| crystal | space group | case | method | remark | result |
|---|---|---|---|---|---|
| trigonal SiO2 | P3_121, #152 | (01-12) surface plane, α-quartz structure, 16.0 Å slab, relaxed in the 1×1 cell, cut between atomic planes 0.23 Å apart, with O outermost on one side and Si on the other, on the side cut with O outermost, for the O atom 0.64 Å below the outermost atom | r2SCAN meta-GGA | a lower magnetic state may have been missed; may depend on the slab's thickness; the slab may have begun to change phase, so it may depend on the thickness; the clean faces are a reconstruction, which may need heat to form; the indices depend on the axes' setting, which may be turned 180° about c from the usual one | outward displacement from the ideal bulk position -1.39 Å; in-plane displacement from the bulk position 0.09 Å; Bader charge -1.62 e; d_min(O-Si) 1.629 Å |
| GaN(0001) surface with OH on three out of every four top Ga atoms and H2O on the fourth | - | reaction O-H* + WF6 → O-WF5* + HF (first ligand exchange), in-plane supercell area 1.05 nm² | rev-vdW-DF2//r2SCAN+rVV10 | not checked against measurements; other bonds change too; the polar slab has an unscreened field | ΔE_ads before reaction (negative if bound) -1.34 eV; ΔE_rxn from the separated reactants to the separated products -0.58 eV; energy change from separated reactants to products still adsorbed on the surface -1.08 eV; desorption energy of the gaseous product 0.51 eV |